formula  system  method  remark  work function [eV]
Ga3SeTe2  point defect Cl_Te (site 4 of 4) in a sheet, 1/12 substitution  DFT (PBEsol)  doubtful: the k-mesh, or the interpolation on it, may be too coarse  3.72